Computed values

[rev-vdW-DF2] C36 TaZn2 (space group P6_3/mmc): highest phonon frequency, without LO-TO splitting = 326 cm-1, zero-point energy = 0.029 eV/atom, vibrational entropy at 298 K per mole of formula units = 103.1 J/(mol K)
[r²SCAN+rVV10] single Li adatom on a free-standing pristine 1H-WS2 monolayer, adsorbed state, relaxed (remark: this method missed its lab check): distance from the sheet's mid-plane = 3.04 Å
[LAK on r²SCAN geometries] aluminum-doped 4H-SiC (P6_3mc) containing 3.0×10²¹ cm⁻³ of substitutional Al_C (6.25% of that sublattice), neutral dopants periodically arranged on hexagonal sites (4 Si neighbors, symmetry 3m), undoped lattice constants from r2SCAN, SOC omitted (remark: not checked against measurements; another form is close in energy, and other methods may prefer it): magnetic moment per dopant = 0.49 μB, magnetic moment on Al = 0.09 μB, magnetic moment on Al's neighbors = 0.12 μB
[optB88-vdW//r²SCAN+rVV10] non-crystalline SiO2 with 4.1 surface OH groups per square nanometer, reaction [C2H3O2]* + MoCl5 → Cl* + [C2H3O2]MoCl4 at a full inhibitor layer of acetic acid (bound by AcOH + OH* → C2H3O2* + H2O; 3.4 per nm²), surface cell area 1.45 nm² (remark: not checked against measurements; one patch of a glass that a learned potential made; the slab has a lower form): reaction energy (from the separated reactants to the adsorbed products) = -1.08 eV, reaction energy (from the separated reactants to the separated products) = 0.03 eV
[HSE06 on r²SCAN geometries] amorphous In-Ga-Zn oxide (In:Ga:Zn = 1:2:1), O atom (bonded to 3 In and 1 Zn; 2.91 Å from the defect) at an O vacancy holding one H (charge +1; as H on metal; the missing O was bonded to 1 In, 2 Ga and 1 Zn; nearest metals Ga at 1.8 Å, In at 2.0 Å, Ga at 2.5 Å, Zn at 2.6 Å and Ga at 3.7 Å) (remark: such values missed their lab check; a learned potential made the glass): quadrupole coupling C_Q of ¹⁷O = -2.92 MHz
[HSE] O vacancy with added H and F near the a-SiO2/a-InGaZnO4 interface (model 2), a-InGaZnO4 side of interface 1, d = 2.3 Å (remark: one site in one model; the defect moves or rebonds away from this site; an unsure charge correction; a lower structure may be missing; not checked against measurements): passivation reaction energy (negative if exothermic) exchanging atoms with H2 molecules and F2 molecules (Fermi level at mid-gap of amorphous InGaZnO4) = -3.06 eV, passivation reaction energy (negative if exothermic) from HF (Fermi level at mid-gap of amorphous InGaZnO4) = -0.16 eV
[ωB97M-V//ωB97X-D3(BJ)] the gas-phase dissociation WF2Cl3⁻ → WF2Cl2 + Cl⁻ (remark: not checked against measurements): dissociation energy at 0 K = 2.89 eV
[r²SCAN ΔSCF] monoclinic HfO2 (space group P21/c), Mg on Hf's site next to Sn on Hf's site, charge 0, atom: O with 1 O at 1.49 Å, 1 Mg at 2.06 Å and 1 Hf at 2.20 Å, 2.1 Å from the defect (remark: such values missed their lab check): core-level O 1s binding-energy shift (relative to the same site in the perfect crystal) = 2.11 eV, core-level O 1s binding-energy shift (relative to the mean over O's sites in the perfect crystal) = 1.87 eV, initial-state part of the O 1s shift (relative to the same site in the perfect crystal) = 1.96 eV, final-state (screening) part of the O 1s shift (relative to the same site in the perfect crystal) = 0.15 eV